Simulation summary

Formula & Space group & Theory & Excess of the smallest direct bandgap over the fundamental bandgap at the DD-r2SCANH level [eV] \\
\hline
Mg$_{3}$MoO$_{6}$ & R3 & DD-r²SCANH with spin-orbit coupling & 0.15 \\
CsTeSe$_{3}$ & P2$_{1}$/c & DD-r²SCANH with spin-orbit coupling & 0.23 \\
Mg$_{2}$GaSbN$_{4}$ & Pmn2$_{1}$ & DD-r²SCANH with spin-orbit coupling & 0.00 \\
Hg$_{3}$GeO$_{4}$ & P1 & DD-r²SCANH with spin-orbit coupling & 0.48 \\
Ca$_{3}$SnN$_{3}$ & R$\bar{3}$ & DD-r²SCANH with spin-orbit coupling & 0.39 \\
CaCu2O4 & I41/a & DD-r²SCANH with spin-orbit coupling & 0.04 \\
Hf$_{2}$TiO$_{6}$ & Pbcn & DD-r²SCANH with spin-orbit coupling & 0.03 \\
AsPO$_{5}$ & P2$_{1}$2$_{1}$2$_{1}$ & DD-r²SCANH with spin-orbit coupling & 0.02 \\
MgCN2 & R-3m & DD-r²SCANH & 0.70 \\
TiGeO$_{4}$ & Cmmm & DD-r²SCANH with spin-orbit coupling & 0.00 \\
Mg5Te4S & I-4m2 & DD-r²SCANH with spin-orbit coupling & 0.00 \\
YCuOSe & P4/nmm & DD-r²SCANH with spin-orbit coupling & 0.00 \\